First-principles data

Na2IrN [P-3m1] by r2SCAN -> mass density 5.96 g/cm³, E$_{hull}$ (compound itself excluded from the hull) -135 meV atom⁻¹, cohesive energy 3.72 eV per atom, Fermi-level density of states 0.18 per eV per atom
Cu(BF4)F2 [P21/c] by r²SCAN+rVV10 -> average volume per atom 10.7 Å³/atom
MgV2Si4O10(OH)F [P1] by r²SCAN+U -> bulk modulus B$_0$ 57 GPa
La24Cu7MnO48 [C2/m] by r²SCAN+U -> bulk modulus B$_0$ 127 GPa
CsTl$_3$Zn$_2$B$_4$O$_{10}$ [P-1] by r2SCAN -> modulus of rigidity 8 GPa, elastic modulus 22 GPa
AgAlS2 [P-4m2], (001) surface by r²SCAN+rVV10 -> γ$_{surf}$ 0.67 J/m^2
YBi$_2$O$_6$ [I4/mmm] by r²SCAN+rVV10 -> bulk modulus B$_0$ 171 GPa
Zr30BeIn4CBi18 [P-31m] by r2SCAN -> bulk modulus B$_0$ 101 GPa
Co3Pt [Pm-3m] by r2SCAN -> bulk modulus B$_0$ 207 GPa
LuBi$_2$ScO$_8$ [C2/c] by r2SCAN -> modulus of rigidity 63 GPa, elastic modulus 161 GPa
Ca$_3$SbAs [Pnma] by r²SCAN+rVV10 -> average volume per atom 31.6 Å³/atom
CaGa$_6$ [P4/mmm] by r2SCAN -> formation energy per atom -0.29 eV per atom
Pd$_3$Pt$_3$BeSb$_2$ [P-62m] by LDA -> theoretical VBM–CBM gap 0.00 eV
YScS$_3$ [R3c] by evGW0 from r²SCAN -> minimum direct band gap (evGW0) 3.98 eV
Y$_2$Mo$_4$O$_{15}$(100) slab [P2$_1$/c] by r2SCAN -> non-dissociative H$_2$ adsorption energy with the r2SCAN functional -0.08 eV
ordered In$_{0.5}$Al$_{0.5}$F$_2$ [P4/mbm] by HSE06 -> magnetic moment 0.00 Bohr magnetons per atom